Calculated properties

Q: What does LDA give for Sr2IrH5 (I4mm, tetragonal) (remark: without LO-TO splitting)?
A: The ω_max(Γ) is 1972 cm⁻¹.

Task: estimate the PET-MAD-S 1.6 (machine-learned potential) result for Zr2Sn (Pnma, orthorhombic) (remark: without LO-TO splitting).
Answer: ω_max(Γ) 211 cm⁻¹

Q: What does PET-OMat-S (machine-learned potential) give for Co6HfTiNbSi6 (Fmm2, orthorhombic) (remark: without LO-TO splitting)?
A: The ω_max(Γ) is 522 cm⁻¹.

Task: estimate the LDA result for LaB2C (R-3m, rhombohedral) (remark: without LO-TO splitting).
Answer: ω_max(Γ) 1383 cm⁻¹

Task: estimate the PET-OMat-S (machine-learned potential) result for ZrNbMn2Ge2 (P4mm, tetragonal) (remark: without LO-TO splitting).
Answer: ω_max(Γ) 294 cm⁻¹

Task: estimate the rVV10 result for C6F4S4 (P2_1/c, monoclinic) (remark: without LO-TO splitting).
Answer: ω_max(Γ) 1655 cm⁻¹

Task: estimate the PBEsol result for HfTiFe3Sb2 (R3m, rhombohedral) (remark: without LO-TO splitting).
Answer: ω_max(Γ) 295 cm⁻¹

Task: estimate the PET-OMat-S+D3(BJ) (machine-learned potential) result for Ga8Te5Se3 (Pm, monoclinic) (Pm configuration, 36% heteroatomic pairs) (remark: without LO-TO splitting).
Answer: ω_max(Γ) 285 cm⁻¹

Q: What does PBEsol give for FePt3Cu2 (P4/mmm) (remark: without LO-TO splitting)?
A: The ω_max(Γ) is 218 cm⁻¹.

Task: estimate the PET-OMAD-S+D3(BJ) (machine-learned potential) result for LiHTe (Pmc2_1, orthorhombic) (remark: without LO-TO splitting).
Answer: ω_max(Γ) 2007 cm⁻¹

Q: What does PET-OMat-S (machine-learned potential) give for Hf4MnCu (P4/mmm, tetragonal) (remark: without LO-TO splitting)?
A: The ω_max(Γ) is 186 cm⁻¹.

Task: estimate the PET-MAD-S 1.6 (machine-learned potential) result for SrPbZnSb2 (Cmc2_1, orthorhombic) (remark: without LO-TO splitting).
Answer: ω_max(Γ) 146 cm⁻¹